Interstitial Pd in C in Fd-3m (in the lowest form on its migration path) was studied in HSE06 (remark: the same calculation in r2SCAN missed its lab check), where its relaxation volume (charge 0) equals 22.7 Å³. gaseous TaOCl3 (name: trichlorooxotantalum) was studied in ωB97X-D3(BJ), where its Hirshfeld charge on the Ta atom equals 0.71 e, its Hirshfeld charge on the O atom equals -0.35 e and its Hirshfeld charge on each Cl atom equals -0.12 e. Within r2SCAN, wurtzite Al$_{0.67}$Sc$_{0.33}$N co-doped with Ti on 2.08% of cation sites and C on 2.08% of anion sites (no applied stress, one SQS realization with cell contents Al$_{31}$Sc$_{16}$TiCN$_{47}$, uniformly poled (one domain)) (remark: not checked against measurements) is found to have an elastic constant C11 of 311 GPa, an elastic constant C12 of 148 GPa, an elastic constant C13 of 132 GPa, an elastic constant C33 of 206 GPa and an elastic constant C44 of 104 GPa. An O atom (bonded to 2 In and 1 Ga; 3.86 Å from the defect) at interstitial H (charge -1; as a hydroxyl; nearest metals Ga at 2.3 Å, In at 2.5 Å, In at 2.7 Å, In at 2.7 Å and In at 2.9 Å) in amorphous indium-gallium oxide (1:1 In:Ga) was studied in r2SCAN (remark: not checked against measurements; a learned potential made the glass; metals trap two of the electrons, and in HSE06 such forms are almost never as stable as charge +1; without the cell's charged background, about 0.2 eV higher per unit of positive charge; with the core hole its sign may differ), where its initial-state O 1s binding-energy shift (relative to its element's mean in the defect-free film) equals -0.03 eV and its initial-state O 1s binding-energy shift (relative to the same atom without the defect) equals -0.04 eV. A freestanding (110) thin film (t = 1.42 nm) of NiAl in Pm$\bar{3}$m (7-layer slab at 300 K, current in the [1$\bar{1}$0] direction) was studied in RPBE on rescaled r2SCAN geometries (remark: not checked against measurements), where its ballistic conductance per width (Fermi level shifted by -0.2 eV) equals 15.8 G₀/nm, its ballistic conductance per width (Fermi level shifted by -0.1 eV) equals 16.6 G₀/nm, its ballistic conductance per width (Fermi level shifted by +0.1 eV) equals 18.0 G₀/nm and its ballistic conductance per width (Fermi level shifted by +0.2 eV) equals 17.7 G₀/nm. the breakup of the free negative ion Si(O)H$_2$⁻ into Si(O)H and H⁻ fragments was studied in ωB97M-V//ωB97X-D3(BJ) (remark: not checked against measurements), where its dissociation energy at 0 K equals 3.47 eV. Within r2SCAN+rVV10, bis(diethylamino)silane adsorbed on methylated amorphous SiO$_2$ with 2.8 Si-CH$_3$/nm² and 1.4 OH/nm² (model of SiOCH) (surface cell area 1.45 nm²) (remark: not checked against measurements; one patch of a glass that a learned potential made; the slab may have a lower form) is found to have a molecular adsorption energy (negative if bound) of -1.03 eV. Ni(CO)4 adsorbed on Ni-terminated δ-Ni2Si(100) (axes b < a < c) was studied in optB88-vdW//rev-vdW-DF2 (remark: the same calculation in rev-vdW-DF2 missed its lab check; some starts fell apart, so it may be short-lived), where its adsorption energy (negative if bound) equals -2.09 eV and its formation energy (against Ni(s), CH4(g), H2O(g) and H2(g)) equals 5.68 eV. Within PBEsol on rescaled r2SCAN geometries, a freestanding (100) thin film (t = 0.45 nm) of IrAl in Pm$\bar{3}$m (3 atomic layers, Al-terminated on both sides, T = 300 K, transport along [010]) (remark: not checked against measurements) is found to have a ballistic conductance per width (Fermi level shifted by -0.2 eV) of 4.67 G₀/nm, a ballistic conductance per width (Fermi level shifted by -0.1 eV) of 5.07 G₀/nm, a ballistic conductance per width (Fermi level shifted by +0.1 eV) of 6.46 G₀/nm and a ballistic conductance per width (Fermi level shifted by +0.2 eV) of 6.70 G₀/nm. Within HSE06, V_In with 3 added H near the a-Al$_2$O$_3$/a-In$_3$GaZn$_2$O$_8$ interface (depth in a-In$_3$GaZn$_2$O$_8$ = 2.3 Å, relative to interface 1) (remark: one site in one model; a metastable level; the glass itself may hold the carrier; this method missed its lab check) is found to have a transition level above valence band of amorphous In3GaZn2O8 (+2/+1) of 1.94 eV and a transition level above valence band of amorphous In3GaZn2O8 (+1/0) of 0.39 eV. Within ωB97M-V without VV10//ωB97X-D3(BJ), gaseous W(CO)5(OH2) (name: aquapentacarbonyltungsten) is found to have a dipole moment of 6.09 D. Within HSE06 on r2SCAN+rVV10 geometries, antipolar orthorhombic (Pbca) HfO2 with Y on 3.12% of the cation sites, Sc on 3.12% of the cation sites and compensating vacancies on 1.56% of the O sites (stress-free, one quasi-random Hf30YScO63 cell) (remark: not checked against measurements) is found to have a highest filled level relative to the polar Pca21 phase's (aligned at the anions) of -0.12 eV and a lowest empty level relative to the polar Pca21 phase's (aligned at the anions) of -0.04 eV. Within HSE06 on r2SCAN geometries, an O atom (bonded to 3 In; 2.48 Å from the defect) at an O vacancy holding two H (charge +2; as one H on metal and a hydroxyl; the missing O was bonded to 2 In and 1 Ga; nearest metals Ga at 1.8 Å, In at 2.4 Å, Zn at 2.9 Å, In at 3.0 Å and In at 3.7 Å) in a-InGaZnO$_4$ cooled at a rate of 270 × 10¹² K/s (remark: such values missed their lab check; a learned potential made the glass) is found to have a quadrupole coupling C_Q of ¹⁷O of 5.43 MHz. the Si vacancy on Hf/Si-terminated FeB-type HfSi(110) (ideal cut) was studied in r2SCAN (remark: not checked against measurements; uses lower magnetic states in which it wasn't relaxed; another, rearranged cut of this plane is lower; this ideal face wouldn't be stable in equilibrium), where its effective formation energy (against the bulk, stoichiometric crystal at 300 °C) equals 2.24 eV. The recoil ejection of MoO6S from the surface of monolayer of MoS2, then modified (added O: 5.7 per nm²) (one run with MoO$_6$S recoiling as a unit at an initial 2.389 eV along the outward normal, bound to the surface by 1 Mo–O bond, its Mo starting 2.66 Å below the uppermost atom, 1.40 nm² supercell at 0 K) was studied in r2SCAN molecular dynamics (remark: may be off, as the trajectory didn't conserve energy well), where its kinetic energy of the MoO6S along the normal (at 38.04 fs) equals 1.62 eV, its kinetic energy of the MoO6S along the normal (at 92.04 fs) equals 0.68 eV and its kinetic energy of the MoO6S along the normal (at 170.04 fs) equals 0.38 eV. Si on N's site in wurtzite GaN in P63mc (charge 0, spin 1/2, about C1 symmetry, nucleus: Si with 4 Ga at 2.22 to 2.31 Å, part of the defect and with the most spin) was studied in HSE06 (remark: the isotropic part lacks core polarization), where its principal ²⁹Si hyperfine value (smallest in size) equals 59.8 MHz, its principal ²⁹Si hyperfine value (middle in size) equals 60.4 MHz and its principal ²⁹Si hyperfine value (largest in size) equals -125 MHz. Within LAK + Landauer transport, the C11b MoSi2(110) / one sheet of graphene / C11b MoSi2(110) junction (listed from the bottom up, matched at 4:13:4 surface cells, strained by up to 1.1%, each crystal's close-packed rows turned from the last one's by 16° then 16°, taking the sheet's zigzag rows) (remark: the same calculation in r2SCAN missed its lab check on sharp joins of pure metals; an idealized interface; sensitive to the cell, as the crystal has few channels) is found to have a specific resistance of 16.6 fΩ m², a mean electron reflection probability of 64.0 % and a Landauer conductance per area of 0.03846 ×10¹⁵ S/m². Within HSE06, BaPb in Cmcm (r2SCAN-optimized geometry with lattice parameters c < a < b) is found to have a ballistic conductance per area (across the (001) plane) of 0.155 ×10¹⁵ S/m², a ballistic conductance per area (across the (100) plane) of 0.122 ×10¹⁵ S/m², a ballistic conductance per area (across the (010) plane) of 0.0594 ×10¹⁵ S/m², a ballistic conductance per area (across the (110) plane) of 0.117 ×10¹⁵ S/m², a ballistic conductance per area (across the (101) plane) of 0.148 ×10¹⁵ S/m² and a ballistic conductance per area (across the (011) plane) of 0.146 ×10¹⁵ S/m². Within r2SCAN+rVV10, calcium and titanium co-doped AlN, rocksalt phase, at 25% and 25% of the cation sites, respectively (zero stress, one Al$_{24}$Ca$_{12}$Ti$_{12}$N$_{48}$ special quasirandom structure (SQS)) is found to have an effective coordination number of N of 4.7 and a mean bond length of N of 2.076 Å. Within LDA, rutile TiO$_2$ with 2 Ti replaced by Y and 1 oxygen vacancy in a supercell of 8 formula units (most stable candidate in the search, (101) layer of P1 symmetry locked in plane to the IrO$_2$ lattice, rutile prototype axes) (remark: not checked against measurements; the rutile cell is partly reconstructed; the cell is polar, so this may be a frozen ferroelectric's response; undoped rutile TiO2 comes out much too soft; includes local shifts around the defects) is found to have an ionic polarization from formal charges of 30.9 μC/cm². Within r2SCAN-D4//ωB97X-D3(BJ), the gas-phase ion-pair formation e⁻ + ClOF → ClO⁺ + F⁻ + e⁻ (remark: not checked against measurements) is found to have a thermochemical threshold energy at 0 K of 9.07 eV. Within PBE0-D3(BJ), the gas-phase reaction CH3CH2NHCH3 → CH3NHCH2 + CH3 is found to have a reaction enthalpy at 298 K of 331.3 kJ/mol and a reaction entropy at 298 K and 1 bar of 170 J/(mol K). A Ga atom (neighbours O at 1.85, 1.86, 1.87 and 1.91 Å; nearest metal Zn at 2.83 Å; 4.55 Å from the defect) at an O vacancy (charge +1; the missing O was bonded to 1 In, 1 Ga and 2 Zn; nearest metals Zn at 1.8 Å, Zn at 1.9 Å, Ga at 2.3 Å, In at 2.5 Å and Zn at 2.8 Å) in amorphous InGaZnO_x (In/Ga/Zn molar ratio 1/3/6) was studied in r2SCAN (remark: not checked against measurements; a learned potential made the glass; this method's Ga and In couplings were 30 to 70% too small in two measured radicals; the isotropic part lacks core polarization; this form is never the stable one in HSE06), where its isotropic ⁶⁹Ga hyperfine coupling equals 48.0 MHz, its principal ⁶⁹Ga hyperfine value (smallest in size) equals 46.2 MHz, its principal ⁶⁹Ga hyperfine value (middle in size) equals 46.5 MHz and its principal ⁶⁹Ga hyperfine value (largest in size) equals 51.2 MHz. Within ωB97M-V//ωB97X-D3(BJ), gaseous Mo(NtBu)H⁻ (anion of: (tert-butylimido)hydridomolybdenum) (remark: a ground state's spin is unsure) is found to have a ground-state spin multiplicity of 3.